Computed values

| formula | space group | system | theory | remark | result |
|---|---|---|---|---|---|
| HfO3Pb | Amm2 | - | r2SCAN+rVV10 | - | net magnetic moment 0.00 μB/atom |
| (110)-oriented MnO6Si2Zn surface | C2/c | - | HSE06, as a correction to r2SCAN+rVV10 | about 0.6 eV less on a face of like energy | ionisation energy by HSE06 7.04 eV; electron affinity by HSE06 at the most stable face 3.07 eV |
| (110)-oriented MgPt2Ti surface | Fm-3m | - | r2SCAN | - | surface energy 1.33 J/m2 |
| Sm3Cu4Ge4 | Immm | - | r2SCAN | - | elongation of the equilibrium shape 1.03; flatness of the equilibrium shape 1.135; share of the equilibrium shape on its main form of face 35 %; mean surface energy of the equilibrium shape 1.30 J/m²; formation energy of a 5 nm particle -0.497 eV per atom; sphericity of the equilibrium shape 0.95 |
| Heusler Ga2IrLi | - | - | r2SCAN+rVV10 | - | elongation of the equilibrium shape 1; flatness of the equilibrium shape 1; mean surface energy of the equilibrium shape 1.261 J/m²; formation energy of a 5 nm particle -0.389 eV per atom; sphericity of the equilibrium shape 0.95 |
| InTe8Zr4 | R-3m | - | r2SCAN | - | shear modulus 17 GPa; Young's modulus 38 GPa |
| Co-åkermanite (Ca2CoO7Si2) | - | - | r2SCAN+U | - | net magnetic moment 0.00 μB/atom |
| ordered BeSnAs0.5P1.5 | C2 | - | the study of doping limits (r2SCAN, against HSE06's band edges) | - | n-type doping limit below the conduction-band bottom 0.11 eV; p-type doping limit above the valence-band top -0.18 eV |
| Ag2O4SiZn | Pc | - | r2SCANh | - | calculated least direct gap 2.01 eV; density 5.99 g/cm³; energy above competing phases 5 meV/atom |
| C8F8 | I41/a | - | r2SCAN+rVV10 | - | net magnetic moment 0.00 μB/atom |
| (10-14)-oriented N2PrTi surface | R-3m | - | r2SCAN | - | adsorption energy of whole NH3 in r2SCAN -0.71 eV |
| Pb4MnSn11Te16 | Cm | (11-1) surface | r2SCAN+rVV10 | - | surface energy 0.41 J/m2 |
| La2Pb5 | Cmmm | - | r2SCAN+rVV10 | - | bulk modulus 55 GPa |
| ordered CuIn0.5Al0.5TeSe | C2 | - | r2SCAN+rVV10 | - | shear modulus 25 GPa; Young's modulus 65 GPa |
| (010)-oriented Pd5Sn3Sr surface | Cmcm | - | RPBE | - | adsorption energy of H by RPBE 0.20 eV |
| LiO2Sc | I41/amd | - | HSE06 | - | calculated band gap 5.76 eV |
| Cl6HfMg | P-31c | - | r2SCAN+rVV10 | - | bulk modulus 17 GPa |
| Li2MnSiO4 | Pmn21 | - | r2SCAN+U | - | density 3.19 g/cm³; energy above competing phases -29 meV/atom |
| Ag2In3Rb | Cmcm | - | r2SCAN | - | shear modulus 18 GPa; Young's modulus 46 GPa |
| InLa2Pt2 | P4/mbm | - | r2SCAN | - | volume 24.8 Å³/atom |
| Ca5Sn2As6 | Pbam | start: r²SCAN | G₀W₀@r2SCAN | - | least direct gap by G0W0 from r2SCAN 1.09 eV; excess of the least direct gap over the band gap by G0W0 from r2SCAN 0.08 eV |
| GaPtZr | P-62c | - | r2SCAN | - | shear modulus 81 GPa; Young's modulus 210 GPa |
| BaMg2O3 | Cmc21 | - | derived from HSE06, and from the study of self-trapping (r2SCAN, with the carrier's self-interaction removed), with any spin-orbit correction | - | calculated band gap, with any spin-orbit shift, less the depth of the self-trapped hole's level 3.55 eV |
| SnGeSe2 | Pmc21 | - | r2SCAN+rVV10 | - | volume 25.3 Å³/atom |